Computed values

compound; symmetry; case; method; remark; result; experimental value
rubidium gallium vanadium fluoride Rb4GaVF12; P-3m1; -1.5% [0001] uniaxial strain; DFT (PBEsol); doubtful; harmonic average of the effective mass of holes over crystal directions 6.403 m_e; -
1T-HfS2; P-3m1; ε_biax = +2% in the (0001) plane; PBE+D3(BJ); -; "E(ε) − E(0) 8.526 meV/atom; mean in-plane stress (negative in compression) 3.168 GPa"; -
GaInSeTe; -; 2D slab; DFT (PBE); -; calculated energy band gap 0.53 eV; -
PtAgCuIn; Pmmm; -; PET-OMat-S (machine-learned potential); -; formation enthalpy -0.17 eV/atom; -
MoReS2Te2; P3m1; ε_biax = -0.8% in the (0001) plane; PBE+D3(BJ); -; out-of-plane strain normal to (0001) 0.500 %; -
Au-Ag-In compound Au2AgIn; Pmm2; sheared by +1.2% between the [001] and [100] axes; DFT (PBEsol); -; "electronic DOS in a window of about ±0.2 eV centered on the Fermi energy 0.263 states/eV per atom; mean carrier speed at the Fermi energy 11.52 10⁵ m/s; E(ε) − E(0) 0.258 meV/atom; τ_shear 0.426 GPa"; -
Al2TeSe; P3m1; -; MACE-MPA-0+D3(BJ) (machine-learned potential); -; V/N 27.5 Å³ per atom; -
BiSbSTe2; -; 2D slab, both in-plane lattice constants changed by +3%; MACE-MPA-0+D3(BJ) (machine-learned potential); without LO-TO splitting; highest phonon wavenumber at q = 0 (without LO–TO splitting) 261 cm^-1; -
alpha-cristobalite SiO2; -; -; DFT (PBEsol); -; calculated energy band gap 5.48 eV; SiO2 (phase not stated): band gap 9.0 eV (indirect)
Fe-Pt-Ni compound FePtNi2; C2/m; -; EAM (force field); -; V/N 11.6 Å³ per atom; -
TiSi2TaC4; P3m1; +3% [0001] uniaxial strain; DFT (PBE); -; V/N 12.4 Å³ per atom; -
cubic TiPbO3; Pm-3m; -; DFT (PBEsol); without LO-TO splitting; highest phonon wavenumber at q = 0 (without LO–TO splitting) 485 cm^-1; TiPbO3 (tetragonal, P4mm): highest zone-centre phonon 794 cm⁻¹ (single crystal, A1(LO3) mode, Raman)
chromium gallium oxide CrGa2O4; Fd-3m; -; PET-OMat-S (machine-learned potential); not the ground state; V/N 11.3 Å³ per atom; -
La3Si2N3O4; Immm; ε_biax = +0.75% in the (001) plane; vdW-DF-cx; -; calculated energy band gap 1.16 eV; -
Co5Ni3SiGe3; P3m1; -; r2SCAN meta-GGA; -; net magnetic moment μ 0.36 μ_B/atom; -
Au-Cu-Sn compound AuCu5Sn6; P-3m1; +1.5% [0001] uniaxial strain; r2SCAN+rVV10; -; electronic DOS in a window of about ±0.4 eV centered on the Fermi energy 0.309 states/eV per atom; -
SnSi2Ge3; Imm2; (001) biaxial strain, ε∥ = +2.4%, ε⊥ = 0; MACE-MPA-0 (machine-learned potential); -; "E(ε) − E(0) 11.07 meV/atom; mean in-plane stress (negative in compression) 2.880 GPa"; -
Fe-Ni compound Fe5Ni; Cmmm; -; DFT (PBE); -; net magnetic moment μ 1.95 μ_B/atom; -
In3Se2S; Cm; ε_biax = +1% in the (100) plane; PBE0@PBE; -; calculated energy band gap 1.55 eV; -
Mn6PtNi; P4/mmm; -; MACE-MPA-0 (machine-learned potential); -; V/N 12.5 Å³ per atom; -
scandium indium aluminum nitride Sc2InAlN4; Pmmm; ε_biax = -0.75% in the (001) plane; DFT (PBE); -; conduction-band effective mass 0.27 m_e; -
hafnium zirconium titanium nitride Hf2ZrTiN4; P2/m; ε_biax = -1.5% in the (001) plane; LAK; -; "electronic DOS in a window of about ±0.2 eV centered on the Fermi energy 0.383 states/eV per atom; E(ε) − E(0) 8.047 meV/atom; mean in-plane stress (negative in compression) -7.159 GPa"; -
LiGaBr4; Cmmm; on the lattice of LiAlBr4; LDA (VWN); -; conduction-band effective mass 0.26 m_e; -
Ga3PAs2; P3m1; -; PET-OMAD-S (machine-learned potential); -; formation enthalpy -0.33 eV/atom; -